First-principles data

Within DFT (r2SCAN), Mn2Os(CN)6 [#162] is found to have an elastic modulus c<sub>11</sub> of 90.0 GPa, an elastic modulus c<sub>12</sub> of 42.4 GPa, an elastic modulus c<sub>13</sub> of 67.0 GPa, an elastic modulus c<sub>33</sub> of 128 GPa, an elastic modulus c<sub>44</sub> of 48.6 GPa and an elastic modulus c<sub>15</sub> of -10.8 GPa.
Within DFT (r2SCAN), Ba8 In8 O19 [Cm, No. 8] is found to have an elastic modulus c<sub>11</sub> of 147 GPa, an elastic modulus c<sub>12</sub> of 77.7 GPa, an elastic modulus c<sub>13</sub> of 68.4 GPa, an elastic modulus c<sub>22</sub> of 131 GPa, an elastic modulus c<sub>23</sub> of 70.4 GPa and an elastic modulus c<sub>33</sub> of 156 GPa.
Within DFT (r2SCAN), Cu1 Pd2 Te4 [C2/m, No. 12] is found to have an elastic modulus c<sub>11</sub> of 82.5 GPa, an elastic modulus c<sub>12</sub> of 62.5 GPa, an elastic modulus c<sub>13</sub> of 52.1 GPa, an elastic modulus c<sub>22</sub> of 121 GPa, an elastic modulus c<sub>23</sub> of 52.9 GPa and an elastic modulus c<sub>33</sub> of 120 GPa.
Within DFT (r2SCAN), Bi1 In2 Y5 [I4/mcm, No. 140] is found to have an elastic modulus c<sub>11</sub> of 107 GPa, an elastic modulus c<sub>12</sub> of 24.1 GPa, an elastic modulus c<sub>13</sub> of 50.0 GPa, an elastic modulus c<sub>33</sub> of 64.0 GPa, an elastic modulus c<sub>44</sub> of 44.7 GPa and an elastic modulus c<sub>66</sub> of 27.2 GPa.
Within DFT (r2SCAN), Al4 Cu1 Ga1 [I4<sub>1</sub>/amd, No. 141] is found to have an elastic modulus c<sub>11</sub> of 125 GPa, an elastic modulus c<sub>12</sub> of 69.4 GPa, an elastic modulus c<sub>13</sub> of 65.8 GPa, an elastic modulus c<sub>33</sub> of 134 GPa, an elastic modulus c<sub>44</sub> of 54.5 GPa and an elastic modulus c<sub>66</sub> of 46.6 GPa.
IrV3O9 [C2/c] was studied in r2SCAN+U, where its elastic modulus c<sub>46</sub> equals 3.9 GPa.
Ba2 N4 Rb1 Re1 [P2<sub>1</sub>, No. 4] was studied in DFT (r2SCAN), where its elastic modulus c<sub>46</sub> equals -4.7 GPa.
Ca2Rh5SnB2 [P4/mbm] was studied in DFT (r2SCAN), where its elastic modulus c<sub>11</sub> equals 236 GPa, its elastic modulus c<sub>12</sub> equals 147 GPa, its elastic modulus c<sub>13</sub> equals 101 GPa, its elastic modulus c<sub>33</sub> equals 310 GPa, its elastic modulus c<sub>44</sub> equals 76.1 GPa and its elastic modulus c<sub>66</sub> equals 71.6 GPa.
Ge10 Sc11 [I4/mmm, No. 139] was studied in DFT (r2SCAN), where its elastic modulus c<sub>11</sub> equals 165 GPa, its elastic modulus c<sub>12</sub> equals 68.8 GPa, its elastic modulus c<sub>13</sub> equals 52.6 GPa, its elastic modulus c<sub>33</sub> equals 149 GPa, its elastic modulus c<sub>44</sub> equals 57.8 GPa and its elastic modulus c<sub>66</sub> equals 70.0 GPa.
Mn2 Nb1 Pt9 [P4/mmm, No. 123] was studied in DFT (r2SCAN), where its elastic modulus c<sub>11</sub> equals 335 GPa, its elastic modulus c<sub>12</sub> equals 192 GPa, its elastic modulus c<sub>13</sub> equals 192 GPa, its elastic modulus c<sub>33</sub> equals 329 GPa, its elastic modulus c<sub>44</sub> equals 119 GPa and its elastic modulus c<sub>66</sub> equals 122 GPa.
Within DFT (r2SCAN), honeycomb sodium iridate is found to have an elastic modulus c<sub>11</sub> of 214 GPa, an elastic modulus c<sub>12</sub> of 93.5 GPa, an elastic modulus c<sub>13</sub> of 59.4 GPa, an elastic modulus c<sub>22</sub> of 213 GPa, an elastic modulus c<sub>23</sub> of 58.8 GPa and an elastic modulus c<sub>33</sub> of 149 GPa.
C1 Cr1 V1 [P2<sub>1</sub>/c, No. 14] was studied in DFT (r2SCAN), where its elastic modulus c<sub>44</sub> equals 138 GPa, its elastic modulus c<sub>55</sub> equals 164 GPa, its elastic modulus c<sub>66</sub> equals 142 GPa, its elastic modulus c<sub>15</sub> equals 13.1 GPa, its elastic modulus c<sub>25</sub> equals 14.8 GPa and its elastic modulus c<sub>35</sub> equals 20.7 GPa.